When B1 HRb is calculated with r2SCAN+rVV10 and r2SCAN, the strongest infrared line is 469 cm-1, the strongest infrared line's intensity is 3048 km/mol, the total infrared intensity is 3048 km/mol and the highest polar longitudinal frequency is 766 cm-1.
When O5Ta2 (C2) is calculated with r²SCAN, the strongest infrared line is 405 cm-1, the strongest infrared line's intensity is 2171 km/mol, the total infrared intensity is 7476 km/mol and the highest polar longitudinal frequency is 831 cm-1.
We ran r²SCAN on Lu5O24Y11 (P1) and found that its strongest infrared line is 285 cm-1, its strongest infrared line's intensity is 3934 km/mol, its total infrared intensity is 32313 km/mol and its highest polar longitudinal frequency is 623 cm-1.
We ran r²SCAN on Ba3MoO6 (C2/m) and found that its strongest infrared line is 480 cm-1, its strongest infrared line's intensity is 1939 km/mol, its total infrared intensity is 12706 km/mol and its highest polar longitudinal frequency is 675 cm-1.
When Fe2(HPO3)F2 (Pnma) is calculated with r2SCAN+U and HSE06, the strongest infrared line is 1057 cm-1, the strongest infrared line's intensity is 853 km/mol, the total infrared intensity is 3853 km/mol and the highest polar longitudinal frequency is 2567 cm-1.
We ran r2SCAN+U and HSE06 on FeLaO6SnZn (Pc) and found that its strongest infrared line is 371 cm-1, its strongest infrared line's intensity is 1078 km/mol, its total infrared intensity is 8802 km/mol and its highest polar longitudinal frequency is 763 cm-1.
We ran r2SCAN+rVV10 and r2SCAN on GeS3Sr (C2/m) and found that its strongest infrared line is 443 cm-1, its strongest infrared line's intensity is 450 km/mol, its total infrared intensity is 1591 km/mol and its highest polar longitudinal frequency is 483 cm-1.
We ran r2SCAN+U and HSE06 on NaMnCl3 (R-3) and found that its strongest infrared line is 196 cm-1, its strongest infrared line's intensity is 339 km/mol, its total infrared intensity is 794 km/mol and its highest polar longitudinal frequency is 279 cm-1.
We ran r²SCAN on α-AlLiO4Si (R3) and found that its strongest infrared line is 912 cm-1, its strongest infrared line's intensity is 436 km/mol, its total infrared intensity is 4560 km/mol and its highest polar longitudinal frequency is 1093 cm-1.
When B4CuO10Y2 (P21/c) is calculated with r2SCAN and HSE06, the strongest infrared line is 1118 cm-1, the strongest infrared line's intensity is 3707 km/mol, the total infrared intensity is 15983 km/mol and the highest polar longitudinal frequency is 1295 cm-1.
When AgBaO9P3 (P212121) is calculated with r²SCAN, the strongest infrared line is 982 cm-1, the strongest infrared line's intensity is 1183 km/mol, the total infrared intensity is 8527 km/mol and the highest polar longitudinal frequency is 1310 cm-1.
We ran r²SCAN on Ru3Sb2Zr2 (R3m) and found that its strongest infrared line is 202 cm-1, its strongest infrared line's intensity is 2243 km/mol, its total infrared intensity is 5850 km/mol and its highest polar longitudinal frequency is 271 cm-1.